| Formula | Space group | System | Method | Remark | Result |
|---|---|---|---|---|---|
| amorphous indium gallium zinc oxide with an atomic ratio of In:Ga:Zn = 4:2:3 | - | O atom (bonded to 1 In and 2 Ga at 1.84 to 2.34 Å), defect-free, quenched sample 5 | HSE06 on r2SCAN geometries | such values missed their lab check; a learned potential made the glass | quadrupole coupling C_Q of ¹⁷O 5.63 MHz |
| gas-phase dissociative ionization e⁻ + MoCl3(NEt2) → MoCl3 + NEt2⁺ (rearranged) + 2 e⁻ | - | - | B2GP-PLYP-D3(BJ)//ωB97X-D3(BJ) | not checked against measurements | thermochemical threshold energy at 0 K 8.24 eV |
| aqueous-phase oxidation of Si(SiH3)2F-SiH3 (a model cluster for silicon) by HO2⁻ at the Si-Si bond | - | 3 further explicit waters, etchant at 1 mol/L, multistep oxidation | ωB97M-V/SMD//B3LYP-D4 | this method missed its lab check; rough, as its top isn't a saddle | gas-phase electronic part of the Gibbs energy barrier at 25 °C 64.1 kJ/mol; continuum solvation part of the Gibbs energy barrier at 25 °C -24.4 kJ/mol; zero-point part of the Gibbs energy barrier at 25 °C -7.3 kJ/mol; thermal enthalpy part of the Gibbs energy barrier at 25 °C 0.7 kJ/mol; entropic (-TΔS) part of the Gibbs energy barrier at 25 °C -3.3 kJ/mol |
| α-Al2O3 | - | substitutional silicon on the aluminum site neighboring a hydrogen interstitial (Si_Al–H_i), charge +1, spin 1/2, about C1 symmetry, nucleus: Si with 6 O at 1.76 to 1.88 Å, part of the defect, 3.61 Å from the atom with the most spin | DD-PBE0 on HSE06 geometries | this charge is never the stable one | net spin on the atom (in its Voronoi cell) 0.003 electrons |
| gaseous Rh(allyl)(CO) | - | name: (allyl)(carbonyl)rhodium | ωB97M-V//ωB97X-D3(BJ) | not checked against measurements | vertical ionization energy 7.50 eV; adiabatic ionization energy 7.26 eV; vertical electron affinity 0.53 eV; adiabatic electron affinity 0.78 eV; anion vertical detachment energy 1.02 eV |
| substitutional N on the O site in amorphous In-Ga-O (In:Ga = 1:1) | - | at an O site originally bonded to Ga at 2.02 Å, In at 2.09 Å, In at 2.17 Å, In at 2.33 Å | HSE | a learned potential made the glass; not checked against measurements, and a related check on crystals missed; one site in one model | transition level above valence band (+1/-1) 1.37 eV |
| amorphous indium gallium zinc oxide with an atomic ratio of In:Ga:Zn = 3:1:2 | - | O atom (bonded to 4 In; to 4 In and 1 Zn without the defect; 2.82 Å from the defect) at an O vacancy holding one H (charge +1; as H on metal; the missing O was bonded to 2 In, 1 Ga and 1 Zn; nearest metals Zn at 2.0 Å, In at 2.1 Å, Ga at 2.3 Å, In at 2.5 Å and Zn at 3.2 Å) | HSE06 on r2SCAN geometries | such values missed their lab check; a learned potential made the glass | quadrupole coupling C_Q of ¹⁷O -2.55 MHz |
| isolated system of one neutral rubidium atom and one neutral silver atom | - | lowest electronic state found, head-on collision, by centre-of-mass energy | scalar-relativistic LDA | not checked against measurements | distance of closest approach (at 1 eV) 2.033 Å; distance of closest approach (at 3 eV) 1.898 Å; distance of closest approach (at 10 eV) 1.671 Å; distance of closest approach (at 30 eV) 1.426 Å; distance of closest approach (at 100 eV) 1.147 Å; distance of closest approach (at 300 eV) 0.912 Å |
| RuAl | Pm-3m | 0.2 at.% excess Ru | r2SCAN + transition-state theory with r2SCAN vibrations | this method missed its lab check on diffusion in compounds; uses lower magnetic states in which it wasn't relaxed; a lower path may exist | Arrhenius activation energy at 300 °C of the net-transport (not tracer) diffusivity of whole formula units 4.71 eV; log10 of the net-transport (not tracer) diffusivity of whole formula units in cm²/s at 100 °C -64.6; log10 of the net-transport (not tracer) diffusivity of whole formula units in cm²/s at 300 °C -42.7; log10 of the net-transport (not tracer) diffusivity of whole formula units in cm²/s at 400 °C -36.5; prefactor of the net-transport (not tracer) diffusivity of whole formula units 0.05 cm²/s; activation volume of the net-transport (not tracer) diffusivity of whole formula units 0.82 atomic volumes |
| O adsorbed on the Co/Si-terminated CoSi(100) surface with 15.4 preadsorbed Si atoms per nm² | - | 1.17 nm² cell | rev-vdW-DF2 | - | net Bader charge on the adsorbate -1.61 e; work function change on adsorption 0.10 eV; highest harmonic wavenumber of the adsorbate 604 cm-1 |
| Ge(111) with a monolayer of H (one on each outermost Ge atom) | - | etch step (*Ge)3GeH + HF(g) + H2O(g) → (*Ge)3GeF + H2(g) + H2O(g) (HF replacing H, with H2O as the proton's relay), 1.25 nm² cell | transition-state theory on HSE06-D3(BJ)//r2SCAN+rVV10 | r2SCAN+rVV10 missed its lab check on barriers | log10 of the rate constant of crossing the barrier in s⁻¹ (from the adsorbed state, 25 °C) -14.3; log10 of the rate constant of crossing the barrier in s⁻¹ (from the adsorbed state, 250 °C) -3.6; log10 of the rate constant of crossing the barrier in s⁻¹ (from the adsorbed state, 600 °C) 2.0 |
| O interstitial at the asymmetric Σ27 (1 -4 1)/(-11 -4 5) grain boundary in fcc Rh (35.4° misorientation) | - | site ranked 75 of 146 from the most stable by a learned potential, 1.09 solute atoms per nm² | LAK + Landauer transport | the same calculation in r2SCAN missed its lab check on pure metals' clean boundaries | specific resistance added to the clean boundary's 0.031 fΩ m²; specific resistance 0.463 fΩ m²; mean electron reflection probability (incident from the (1 -4 1) grain) 52.6 %; mean electron reflection probability (incident from the (-11 -4 5) grain) 52.2 %; Landauer conductance per area 1.132 ×10¹⁵ S/m² |
| dissociative electron ionisation of an isolated NbF2Cl molecule giving neutral NbFCl, F⁺ and 2 outgoing electrons | - | - | B2GP-PLYP-D3(BJ)//ωB97X-D3(BJ) | not checked against measurements | thermochemical threshold energy at 0 K 23.24 eV |
| *CH3F → *CH3 + *F on the Al/Ni-terminated NiAl(110) facet | - | - | harmonic transition-state theory on optB88-vdW//rev-vdW-DF2 | the same calculation in rev-vdW-DF2 missed its lab check on barriers | log10 of the forward rate constant in s⁻¹ (200 °C) 7.1; log10 of the forward rate constant in s⁻¹ (300 °C) 8.2; log10 of the forward rate constant in s⁻¹ (400 °C) 8.9; log10 of the backward rate constant in s⁻¹ (300 °C, per site at unit coverages) -1.0; log10 of the reaction probability per collision from the gas (300 °C) -4.0 |
| cubic BAs | F-43m | P on As's site, with the pure elements as reservoirs | r2SCAN with HSE06 band edges | not checked against measurements | formation energy with Fermi level in mid gap -0.67 eV; most stable charge with Fermi level in mid gap 0.00 e |
| splitting of surface-bound ScCl3 into surface-bound ScCl2 and Cl on the Al/Sc-terminated (111) face of Al3Sc already carrying 16.4 adsorbed aluminum atoms per square nanometer | - | 1.16 nm² cell | optB88-vdW//rev-vdW-DF2 | the same calculation in rev-vdW-DF2 missed its lab check on clean surfaces' barriers; the surface itself rearranges; the barrier may be too high, as the path starts above the reactants' lowest state; the layer rearranges into a lower form than its reference | activation barrier from the adsorbed reactant 1.15 eV |